Calculated properties

We ran r2SCAN meta-GGA on Hf$_{5}$AlC$_{2}$ in P$\bar{6}$m2 (remark: doubtful) and found that its electron-phonon coupling constant λ is 0.762.

We ran GGA-PBEsol on NbTiGe$_{2}$ in P2/m (in the HfTiGe$_{2}$ lattice) and found that its electron-phonon coupling constant λ is 0.736 and its electron mean free path (EMFP) at 300 K is 3.278 nm.

When La4CSeS2 in P2/m (on the lattice of Y4CSeS2) is calculated with GGA-PBEsol, the electron-phonon coupling constant λ is 0.450 and the electron mean free path (EMFP) at 300 K is 6.568 nm.

We ran r2SCAN meta-GGA on NbAl$_{7}$ in P2/m (remark: doubtful) and found that its electron-phonon coupling constant λ is 0.503.